DFT results

DFT-r2SCAN predicts that Er-doped polar orthorhombic HfO2 (Pca2₁) with Er on 6.25% of cation sites and charge-compensating vacancies on 1.56% of O sites (stress-free, one quasi-random Hf30Er2O63 cell, single domain, axis 1 the long one and 3 along the polarization as counted from fluorite) (remark: not checked against measurements) has a C11 of 368 GPa, a C22 of 397 GPa, a C33 of 396 GPa, a C23 of 130 GPa, a C13 of 111 GPa and a C12 of 144 GPa.
PBEsol on HSE06 geometries gives a nitrogen–nitrogen defect pair (N_O–N_O) in beta-gallium(III) oxide (charge -1, spin 1/2, on the O site with 3 Ga at a mean 1.87 Å and the O site with 3 Ga at a mean 1.87 Å, about C2h symmetry, nucleus: Ga with 1 N at 1.85 Å and 3 O at 1.85 to 1.88 Å, 1.85 Å from the atom with the most spin, mean of 4 alike) (remark: this charge is never the stable one) a ⁶⁹Ga quadrupole coupling constant of -26.0 MHz and an atomic spin population (Voronoi partitioning) of 0.003 electrons.
transition-state theory on rev-vdW-DF2//r²SCAN+rVV10 predicts that the reaction [C6H4N3]* + MoCl5 → Cl* + [C6H4N3]MoCl4 at a full inhibitor layer of benzotriazole (bound by benzotriazole + OH* → C6H4N3* + H2O; 2.1 per nm²) on amorphous SiO2 with 4.1 OH per 100 Å² of surface (1.45 nm² cell, gas at 10 Pa) (remark: not checked against measurements; from a constrained structure, not a true saddle; one patch of a glass that a learned potential made; the slab has a lower form; with estimated vibrations) has a log10 of the forward rate constant from the adsorbed state (s⁻¹) at 400 °C of -1.9.
DFT-r2SCAN gives an O atom (bonded to 3 In; 3.38 Å from the defect) at an O vacancy (charge 0; the missing O was bonded to 3 In; nearest metals In at 1.9 Å, In at 2.5 Å, In at 2.5 Å, In at 3.1 Å and In at 3.3 Å) in amorphous In-Zn mixed oxide with a molar In-to-Zn ratio of 5:1 (remark: such values missed their lab check; a learned potential made the glass; it may ionize in a larger cell) a ¹⁷O NMR quadrupolar coupling parameter C_Q of 7.89 MHz and an EFG asymmetry parameter η of 0.14.
DFT-r2SCAN gives tetragonal (P42/nmc) HfO2 with Ba on 6.25% of the cation sites and compensating vacancies on 3.12% of the O sites (clamped to the polar phase's (001) plane at +2% biaxial strain, in its own lowest orientation, one quasi-random Hf30Ba2O62 cell) (remark: not checked against measurements; the tetragonal cell is distorted, and is tetragonal only on average) a minimum pseudocubic lattice parameter of 5.068 Å, an intermediate pseudocubic lattice parameter of 5.130 Å and a max(apc, bpc, cpc) of 5.401 Å.
HSE06 on r²SCAN+rVV10 geometries gives a freestanding ZrO2 membrane with (100) faces and 6 cation layers, derived from the polar oIII polymorph (Pca2_1) (polar axis c, with 2 × (O replaced by NH) on each face per 26 Å² cell) (remark: this method missed its lab check; sensitive to the arrangement of H; the k-mesh can miss a band edge) an ionisation potential from the bulk valence band maximum averaged over the two faces of 6.58 eV.
rev-vdW-DF2//r²SCAN+rVV10 gives the reaction HfCl4 → HfCl3* + Cl* at a full inhibitor layer of hexafluoroacetylacetone (enol) (bound by Hhfac → C5HO2F6* + ½ H2; 2.7 per nm²) on Cu (111), bare (1.48 nm² cell) (remark: not checked against measurements; the inhibitors move aside, over an unknown barrier; the top may be a constrained point on the way into the layer) a transition-state level, with the zero of energy at the separated reactants of 0.70 eV and a transition-state energy difference between the inhibited and uninhibited surfaces (inhibited − uninhibited, each at its best site) of 1.34 eV.
ωB97X-D3(BJ) predicts that the gas-phase reaction CuCl + CH3OH → Cu(CH3O) + HCl has a ΔSr(T = 298 K, P = 1 bar) of -1.7 J/(mol K) and a ΔZPE of reaction of -12.9 kJ/mol.
harmonic transition-state theory on r²SCAN+rVV10//rev-vdW-DF2 gives cyclo[CH2CH2CH2CH2CH2CH2]* → cyclo[CH2CH2CH2CH2CH2CH]* + H* on Mo(110) (remark: the same calculation in rev-vdW-DF2 missed its lab check on barriers) a 200 °C forward rate constant, log10(k/s⁻¹) of 6.5, a 300 °C forward rate constant, log10(k/s⁻¹) of 7.5, a 400 °C forward rate constant, log10(k/s⁻¹) of 8.2, a log10 kb (s⁻¹ per site, unit coverages) at 300 °C of 3.5 and a log10 of the reaction probability per incident gas molecule at 300 °C of -1.2.
vdW-DF2 gives Ta(NtBu)(NEt2)3 adsorbed on Ru(0001), with a quarter layer of O in hcp hollows (2×2) (coverage 0.57 per nm², intact) (remark: not checked against measurements) an Ead (negative values indicate attraction to the surface) of -1.45 eV.
DFT-r2SCAN predicts that a silver atom occupying a silicon lattice site (Ag_Si) in NiSi (nickel monosilicide) (space group Pnma) (remark: not checked against measurements) has a formation energy above that of the most favorable Ag site, at the Ni-rich extreme where the formation energy of a native defect falls to zero of 0.00 eV, a formation energy above that of the most favorable Ag site, at the Si-rich extreme where the formation energy of a native defect falls to zero of 2.11 eV and a formation energy relative to the most stable Ag site, at the midpoint of the chemical potential range of 0.00 eV.
DFT-PBEsol gives a free-standing 0.46 nm diameter [110] nanowire of CoAl (space group Pm-3m) (6 atoms per repeat, as Al3Co3, 300 K, current along the wire) (remark: not checked against measurements; partly reconstructed from the ideal cut) a conductance in the ballistic limit (Fermi energy shifted by -0.2 eV) of 1.45 G₀, a conductance in the ballistic limit (Fermi energy shifted by -0.1 eV) of 1.97 G₀, a conductance in the ballistic limit (Fermi energy shifted by +0.1 eV) of 2.09 G₀ and a conductance in the ballistic limit (Fermi energy shifted by +0.2 eV) of 2.60 G₀.
rev-vdW-DF2 gives the migration of the cyclic ligand from Ir(cyclo[CCHCHCHCH])* onto the Al/Ir-terminated IrAl(110) surface, leaving a bare Ir adatom (remark: this method missed its lab check) an ETS − EIS, with the adsorbed reactant as initial state of 1.31 eV.
ωB97M-V/SMD//B3LYP-D4 predicts that hydrolytic Si–O scission aided by NH3(aq) in the Si(CH3)3-OSiH3 cluster representing a low-k SiCOH dielectric (3 further explicit waters, etchant at 1 mol/L, an alternative to the lowest path found, associative path) (remark: this method missed its lab check) has a Δ‡G at 25 °C (greatest increase from the reactants or any preceding local minimum) of 95.0 kJ/mol.
RPBE predicts that interstitial N at the coincidence interface of Si-terminated CoSi2(111) with bcc Ta(110) (one solute atom per 1.22 nm², matched at 5:8 surface cells, rotated by 24.7°, Ta strained by 0.5% and -1.5%) (remark: the same calculation in r2SCAN missed its lab check; an idealized interface, with no sites tried inside the Ta; the conductor would break within itself first) has a change in Griffith work of interfacial separation per solute atom (Rice-Wang, negative if embrittling), solute on the CoSi2 fracture surface of 2.36 eV.
B2GP-PLYP-D3(BJ)//ωB97X-D3(BJ) predicts that gaseous ZrMe(OMe) (name: methoxo(methyl)zirconium) (remark: the singlet is spin-contaminated, so the true gap may differ much; a ground state's spin is unsure) has an E(singlet) − E(triplet) of 0.01 eV.
r²SCAN ΔSCF on HSE06 geometries gives a Si atom (bonded to 1 O at 1.66 Å and 3 Si at 2.36 to 2.41 Å; 0.8 Å into the Si from the interface) in a stack of SiO2 on Si(001) (model 3) (remark: atoms' shifts narrowly missed their lab check; one small model of the interface; the frozen core made Si's shifts 12% too large in test molecules) a Si 2p core-electron binding energy shift (ΔCEBE), with the average inside the silicon set to zero of 1.00 eV.
a collision-limit estimate on CCSD(T)//PBE0-D3(BJ) predicts that the gas-phase reaction Zr(OEt)4 → Zr(OEt)3 + OEt (remark: not checked against measurements) has an upper-bound log10 k(p→∞) at 200 °C, with k in s⁻¹ of -31.3, an upper-bound log10 k(p→∞) at 300 °C, with k in s⁻¹ of -22.0 and an upper-bound log10 k(p→∞) at 400 °C, with k in s⁻¹ of -15.5.
r²SCAN+rVV10 predicts that the etch step *WOF + *F → WOF2(g) (the W is an adatom, and takes F from the terrace) on W(110) with 8.0 F per nm² on its terrace (1.13 nm² cell) (remark: not checked against measurements; a higher saddle may lie on the way; other bonds change too; the saddle may be that of another motion) has a kinetic barrier of 0.85 eV.
r²SCAN+rVV10//rev-vdW-DF2 gives the reaction CH3C(C)O* → CH3CO* + C* on Rh(111) (remark: the same calculation in rev-vdW-DF2 missed its lab check; the slab's lower magnetic state isn't used) an ETS − EIS, with the adsorbed reactant as initial state of 0.56 eV.
PBE0-D3(BJ) predicts that the gas-phase reaction GaEt3(thf) → GaEt3 + THF (thf: tetrahydrofuran) has a r(Ga-O), leaving ligand, reactant geometry of 2.177 Å, a total bond order to the leaving ligand (Wiberg-Mayer analysis) of 0.30, a relaxed bond stiffness (inverse compliance) of the bond being cleaved of 50 N/m, a total Bader charge of the departing ligand in the reactant complex of 0.05 e and a De (frozen fragment geometries) of 78 kJ/mol.
r²SCAN+rVV10 predicts that the monoclinic P21/c phase of ZrO2 with 6.25 cat.% La, a compensating O-vacancy site fraction of 1.56% and an uncompensated one of 3.12% (stress-free, one quasi-random Zr30La2O61 cell) (remark: not checked against measurements) has a minimum pseudocubic lattice parameter of 5.134 Å, an intermediate pseudocubic lattice parameter of 5.265 Å and a max(apc, bpc, cpc) of 5.284 Å.
DFT-PBEsol gives the band of the symmetric C-H stretch of CH3 bonded to N (the lower in wavenumber of 2 such; 3 modes per cell) at the reacting site after the step Hf(NEtMe)4 → Hf(NEtMe)3* + NEtMe* on clean (100) face of silicon with p(2×2)-ordered buckled dimers (1.2 nm² cell) (remark: not checked against measurements; the product may have lower forms; rough, from few k-points) an integrated IR absorption intensity per cell, summed over both in-plane polarisations of 140 km/mol.
rev-vdW-DF2 on r²SCAN+rVV10 geometries gives one Pd atom on defect-free freestanding single-layer 1T-ZrS2 (remark: not checked against measurements; may not be converged) a penetration barrier through the sheet from the landing site of 2.49 eV.